{"compound": "gas-phase dissociation SiEt(NMe2)2 → SiEt(NMe2) + NMe2", "method": "PBE0-D3(BJ)//ωB97X-D3(BJ)", "remark": "not checked against measurements", "BDE(0 K) [eV]": 2.29}
{"compound": "splitting of a free C2H3 molecule into neutral C2H2 and H fragments", "system": "parent molecule: vinyl radical", "method": "r2SCAN-D4//ωB97X-D3(BJ)", "remark": "not checked against measurements", "BDE(0 K) [eV]": 1.81}
{"compound": "splitting of a free InCl2(OH) molecule into neutral InCl(OH) and Cl fragments", "method": "ωB97M-V//ωB97X-D3(BJ)", "remark": "not checked against measurements", "BDE(0 K) [eV]": 3.74}
{"compound": "the gas-phase dissociation AlCl(SH) → AlCl + SH", "method": "B2GP-PLYP-D3(BJ)//ωB97X-D3(BJ)", "remark": "not checked against measurements", "BDE(0 K) [eV]": 2.01}
{"compound": "gas-phase dissociation C6F14 → n-C3F7 + n-C3F7", "system": "parent molecule: perfluorohexane", "method": "B2GP-PLYP-D3(BJ)//ωB97X-D3(BJ)", "remark": "not checked against measurements", "BDE(0 K) [eV]": 3.46}
{"compound": "splitting of a free CHFBrI molecule into neutral CFBrI and H fragments", "method": "ωB97M-V//ωB97X-D3(BJ)", "remark": "not checked against measurements", "BDE(0 K) [eV]": 4.06}
{"compound": "unimolecular gas-phase decomposition of ZrCl4(PH3) to ZrCl4 + PH3", "method": "ωB97M-V//ωB97X-D3(BJ)", "remark": "not checked against measurements", "BDE(0 K) [eV]": 0.38}
{"compound": "gas-phase dissociation PdH(acac) → Pd(acac) + H", "system": "acac: acetylacetonato", "method": "r2SCAN-D4//ωB97X-D3(BJ)", "remark": "not checked against measurements", "BDE(0 K) [eV]": 2.39}
{"compound": "splitting of a free SiCl3I molecule into neutral SiCl3 and I fragments", "method": "ωB97M-V//ωB97X-D3(BJ)", "remark": "not checked against measurements", "BDE(0 K) [eV]": 3.08}
{"compound": "the gas-phase dissociation TaF(NH2) → Ta(NH2) + F", "method": "B2GP-PLYP-D3(BJ)//ωB97X-D3(BJ)", "remark": "not checked against measurements; a ground state's spin is unsure; spin-contaminated", "BDE(0 K) [eV]": 6.54}
{"compound": "splitting of a free TiFCl molecule into neutral TiF and Cl fragments", "method": "B2GP-PLYP-D3(BJ)//ωB97X-D3(BJ)", "remark": "not checked against measurements", "BDE(0 K) [eV]": 5.00}
{"compound": "splitting of a free HCOOH molecule into neutral O2CH and H fragments", "system": "parent molecule: formic acid", "method": "r2SCAN-D4//ωB97X-D3(BJ)", "remark": "not checked against measurements", "BDE(0 K) [eV]": 4.38}
{"compound": "splitting of a free MoHCl4 molecule into neutral MoCl4 and H fragments", "method": "CCSD(T)//ωB97X-D3(BJ)", "remark": "not checked against measurements", "BDE(0 K) [eV]": 1.34}
{"compound": "gas-phase dissociation Hf(NH2)(NMe2)3 → Hf(NMe2)3 + NH2", "method": "B2GP-PLYP-D3(BJ)//ωB97X-D3(BJ)", "remark": "not checked against measurements", "BDE(0 K) [eV]": 4.63}
{"compound": "splitting of a free RuOBr molecule into neutral RuBr and O fragments", "method": "ωB97M-V//ωB97X-D3(BJ)", "remark": "not checked against measurements; unsure, as CCSD(T) disagrees; a ground state's spin is unsure", "BDE(0 K) [eV]": 4.32}
{"compound": "splitting of a free SnCl3Br molecule into neutral SnCl2Br and Cl fragments", "method": "PBE0-D3(BJ)//ωB97X-D3(BJ)", "remark": "not checked against measurements", "BDE(0 K) [eV]": 3.45}